Calculated properties

We ran r2SCAN with semicore states on a Ga atom (bonded to 4 O at 1.80 to 1.89 Å) (the 2nd highest in coupling of 4 such) in In-Ga-Zn oxide (amorphous, 1:3:2 metal atomic ratio) (no defects, quench #4) (remark: such values missed their lab check; a learned potential made the glass) and found that its gallium-71 quadrupolar coupling C_Q is -15.1 MHz.
When a Ga atom (bonded to 5 O and 1 H; to 5 O without the defect; 1.86 Å from the defect) at interstitial H (charge -1; as H on metal; nearest metals Zn at 1.7 Å, Ga at 1.9 Å, In at 3.0 Å, In at 3.3 Å and Zn at 3.4 Å) in non-crystalline InGaZnO4 is calculated with DFT-r2SCAN (remark: such values missed their lab check; a learned potential made the glass; usually not the lowest form at this charge), the gallium-71 quadrupolar coupling C_Q is 16.8 MHz and the electric-field-gradient (EFG) asymmetry η is 0.84.